Calculated properties

r2SCAN predicts that the vacancy-Ti pair (VN–TiSi) in β-Si3N4 (on the N site with 3 Si neighbours at a mean 1.73 Å, net spin 0 μB at charge +3 and 1 μB at charge +2, in a metastable form at charge +2) (remark: it has rearranged away from the named sites; one charge is never the lowest (negative U); such energies were too low in their lab check) has a vertical luminescence energy for conduction-band electron capture, initial defect charge +3 of 3.45 eV, a vertical optical transition energy for electron ionization at q = +2 of 4.75 eV, a vertical emission energy for radiative hole capture at charge state +2 of 0.24 eV and a vertical photoionisation energy for hole release from charge state +3 of 1.54 eV.
r2SCAN gives C_i point defect near the interface of a-HfO2 on a-InGaZn4O7 (4.3 Å into the amorphous HfO2 from interface 1, bonded to 3 O at charge +4, bonded to 1 Hf + 2 O at charge +2) (remark: one site in one model; one charge is only metastable; includes a wider rearrangement of the stack; not converged with the cell's size; the same calculation in HSE06 missed its lab check) a (+4/+3) charge transition level above the a-InGaZn4O7 VBM of 3.15 eV, a (+4/+2) charge transition level above the a-InGaZn4O7 VBM of 2.28 eV and a (+3/+2) charge transition level above the a-InGaZn4O7 VBM of 1.42 eV.